We ran DFT-PBEsol on tetragonal HfZnIn2 (P4/mmm) and found that its elastic modulus C33 is 162.2 GPa, its elastic modulus C44 is 54.28 GPa, its polycrystalline Poisson's ratio ν (Hill average) is 0.272, its polycrystalline longitudinal sound velocity is 4.036 km s⁻¹, its polycrystalline transverse sound velocity is 2.257 km s⁻¹ and its elastic-constant Debye temperature TD is 278.9 K.

When tetragonal HfTa2N (P4/nmm) is calculated with DFT-HSE06, the elastic modulus C33 is 389.4 GPa, the elastic modulus C44 is 103.0 GPa, the polycrystalline Poisson's ratio ν (Hill average) is 0.322, the polycrystalline longitudinal sound velocity is 4.811 km s⁻¹, the polycrystalline transverse sound velocity is 2.466 km s⁻¹ and the elastic-constant Debye temperature TD is 332.5 K.

When BaCaCu2Si2 (P-3m1) is calculated with DFT-PBEsol, the elastic modulus C33 is 78.31 GPa, the elastic modulus C44 is 31.97 GPa, the directionally averaged bare plasma frequency is 4.769 eV, the intraband plasma energy for polarisation parallel to the basal plane is 5.542 eV, the ωp ∥ c is 2.606 eV and the bulk resistivity × MFP, directional mean is 12.46 10⁻¹⁶ Ω m².

When tetragonal CuGa3P2Te2 (P-4m2) is calculated with SG4, the elastic modulus C33 is 102.8 GPa, the elastic modulus C44 is 42.27 GPa, the polycrystalline Poisson's ratio ν (Hill average) is 0.289, the polycrystalline longitudinal sound velocity is 4.675 km s⁻¹, the polycrystalline transverse sound velocity is 2.548 km s⁻¹ and the elastic-constant Debye temperature TD is 297.0 K.

We ran DFT-PBEsol on tetragonal CaBe2N2 (I4/mcm) and found that its elastic modulus C33 is 124.6 GPa, its elastic modulus C44 is 42.93 GPa, its polycrystalline Poisson's ratio ν (Hill average) is 0.262, its polycrystalline longitudinal sound velocity is 8.648 km s⁻¹, its polycrystalline transverse sound velocity is 4.914 km s⁻¹ and its elastic-constant Debye temperature TD is 746.4 K.

When SrLaCu2As2 (P-3m1) is calculated with DFT-PBEsol, the elastic modulus C33 is 110.6 GPa, the elastic modulus C44 is 45.46 GPa, the directionally averaged bare plasma frequency is 2.476 eV, the intraband plasma energy for polarisation parallel to the basal plane is 2.967 eV, the ωp ∥ c is 0.888 eV and the bulk resistivity × MFP, directional mean is 29.30 10⁻¹⁶ Ω m².

When Cs2CaMgAs2 (P-4m2) is calculated with DFT-PBEsol, the elastic modulus C33 is 30.93 GPa, the elastic modulus C44 is 9.74 GPa, the polycrystalline Poisson's ratio ν (Hill average) is 0.244, the polycrystalline longitudinal sound velocity is 3.184 km s⁻¹, the polycrystalline transverse sound velocity is 1.852 km s⁻¹ and the elastic-constant Debye temperature TD is 191.4 K.

We ran PBEsol+D3(BJ) on Cs2AlBr5 (P4/mmm) and found that its elastic modulus C33 is 50.54 GPa, its elastic modulus C44 is 11.31 GPa, its polycrystalline Poisson's ratio ν (Hill average) is 0.264, its polycrystalline longitudinal sound velocity is 2.712 km s⁻¹, its polycrystalline transverse sound velocity is 1.537 km s⁻¹ and its elastic-constant Debye temperature TD is 157.1 K.

When tetragonal BaInN (P4/nmm) is calculated with DFT-PBEsol, the elastic modulus C33 is 141.2 GPa, the elastic modulus C44 is 24.78 GPa, the polycrystalline Poisson's ratio ν (Hill average) is 0.290, the polycrystalline longitudinal sound velocity is 3.720 km s⁻¹, the polycrystalline transverse sound velocity is 2.021 km s⁻¹ and the elastic-constant Debye temperature TD is 235.8 K.

We ran DFT-PBEsol on tetragonal Ba3W2N6 (I4/mmm) and found that its elastic modulus C33 is 145.3 GPa, its elastic modulus C44 is 35.73 GPa, its polycrystalline Poisson's ratio ν (Hill average) is 0.287, its polycrystalline longitudinal sound velocity is 4.922 km s⁻¹, its polycrystalline transverse sound velocity is 2.692 km s⁻¹ and its elastic-constant Debye temperature TD is 352.8 K.

When trigonal CaYCu2Ge2 (P-3m1) is calculated with DFT-r2SCAN (remark: doubtful: it relaxed to a cell whose proportions differ from the given one's by over 8%), the elastic modulus C33 is 72.73 GPa, the elastic modulus C44 is 45.42 GPa, the polycrystalline Poisson's ratio ν (Hill average) is 0.276, the polycrystalline longitudinal sound velocity is 4.789 km s⁻¹, the polycrystalline transverse sound velocity is 2.664 km s⁻¹ and the elastic-constant Debye temperature TD is 325.6 K.

When trigonal BaLaAg2Zn2 (P-3m1) is calculated with DFT-PBEsol, the elastic modulus C33 is 48.77 GPa, the elastic modulus C44 is 15.18 GPa, the directionally averaged bare plasma frequency is 4.040 eV, the intraband plasma energy for polarisation parallel to the basal plane is 4.633 eV, the ωp ∥ c is 2.460 eV and the bulk resistivity × MFP, directional mean is 15.97 10⁻¹⁶ Ω m².

When tetragonal YLa2Ga3 (P4/mmm) is calculated with DFT-HSE06, the elastic modulus C33 is 91.45 GPa, the elastic modulus C44 is 49.70 GPa, the polycrystalline Poisson's ratio ν (Hill average) is 0.248, the polycrystalline longitudinal sound velocity is 4.149 km s⁻¹, the polycrystalline transverse sound velocity is 2.402 km s⁻¹ and the elastic-constant Debye temperature TD is 270.0 K.

We ran DFT-HSE06 on tetragonal NbRu5Al4 (P4/mmm) and found that its elastic modulus C33 is 411.1 GPa, its elastic modulus C44 is 113.2 GPa, its polycrystalline Poisson's ratio ν (Hill average) is 0.269, its polycrystalline longitudinal sound velocity is 6.832 km s⁻¹, its polycrystalline transverse sound velocity is 3.841 km s⁻¹ and its elastic-constant Debye temperature TD is 531.8 K.

When rhombohedral CaMgSe2 (R-3m) is calculated with AM05, the elastic modulus C33 is 99.57 GPa, the elastic modulus C44 is 41.28 GPa, the polycrystalline Poisson's ratio ν (Hill average) is 0.231, the polycrystalline longitudinal sound velocity is 5.154 km s⁻¹, the polycrystalline transverse sound velocity is 3.047 km s⁻¹ and the elastic-constant Debye temperature TD is 353.0 K.

We ran DFT-PBEsol on tetragonal CuIn4AlS8 (P-42m) and found that its elastic modulus C33 is 48.26 GPa, its elastic modulus C44 is 26.90 GPa, its polycrystalline Poisson's ratio ν (Hill average) is 0.269, its polycrystalline longitudinal sound velocity is 3.885 km s⁻¹, its polycrystalline transverse sound velocity is 2.184 km s⁻¹ and its elastic-constant Debye temperature TD is 252.7 K.

We ran rVV10 on trigonal Ti2S2SeTe (P3m1) and found that its elastic modulus C33 is 42.72 GPa, its elastic modulus C44 is 10.09 GPa and its polycrystalline Poisson's ratio ν (Hill average) is 0.266.

When hexagonal Y3PtAl3Si2 (P-62m) is calculated with DFT-PBEsol, the elastic modulus C33 is 206.1 GPa, the elastic modulus C44 is 100.7 GPa, the polycrystalline Poisson's ratio ν (Hill average) is 0.228, the polycrystalline longitudinal sound velocity is 5.875 km s⁻¹, the polycrystalline transverse sound velocity is 3.486 km s⁻¹ and the elastic-constant Debye temperature TD is 431.4 K.

We ran DFT-PBEsol on Ta3V3N4 (P4mm) and found that its elastic modulus C33 is 529.2 GPa, its elastic modulus C44 is 79.31 GPa, its polycrystalline Poisson's ratio ν (Hill average) is 0.303, its polycrystalline longitudinal sound velocity is 6.548 km s⁻¹, its polycrystalline transverse sound velocity is 3.481 km s⁻¹ and its elastic-constant Debye temperature TD is 525.0 K.

We ran DFT-HSE06 on trigonal Mg2Y3Al (P-3m1) and found that its elastic modulus C33 is 126.9 GPa, its elastic modulus C44 is 31.11 GPa, its polycrystalline Poisson's ratio ν (Hill average) is 0.219, its polycrystalline longitudinal sound velocity is 5.215 km s⁻¹, its polycrystalline transverse sound velocity is 3.127 km s⁻¹ and its elastic-constant Debye temperature TD is 347.9 K.

We ran DFT-PBEsol on hexagonal ZrTiNSe (P-6m2) and found that its elastic modulus C33 is 315.0 GPa, its elastic modulus C44 is 125.1 GPa, its polycrystalline Poisson's ratio ν (Hill average) is 0.246, its polycrystalline longitudinal sound velocity is 6.789 km s⁻¹, its polycrystalline transverse sound velocity is 3.942 km s⁻¹ and its elastic-constant Debye temperature TD is 538.8 K.

We ran DFT-PBEsol on rhombohedral NaBaSrO6I (R3) and found that its elastic modulus C33 is 94.49 GPa, its elastic modulus C44 is 18.68 GPa, its polycrystalline Poisson's ratio ν (Hill average) is 0.297, its polycrystalline longitudinal sound velocity is 4.232 km s⁻¹, its polycrystalline transverse sound velocity is 2.274 km s⁻¹ and its elastic-constant Debye temperature TD is 289.9 K.

When tetragonal NbZrN (P4/nmm) is calculated with DFT-PBEsol, the elastic modulus C33 is 288.0 GPa, the elastic modulus C44 is 49.42 GPa, the directionally averaged bare plasma frequency is 4.920 eV, the intraband plasma energy for polarisation parallel to the basal plane is 5.799 eV, the bulk resistivity × MFP, directional mean is 10.66 10⁻¹⁶ Ω m² and the in-plane ρ0 × λ (⊥ c) is 7.880 10⁻¹⁶ Ω m².

We ran DFT-PBEsol on hexagonal NbRuCu (P63/mmc) and found that its elastic modulus C33 is 483.7 GPa, its elastic modulus C44 is 47.72 GPa, its directionally averaged bare plasma frequency is 3.529 eV, its intraband plasma energy for polarisation parallel to the basal plane is 3.405 eV, its ωp ∥ c is 3.764 eV and its bulk resistivity × MFP, directional mean is 13.83 10⁻¹⁶ Ω m².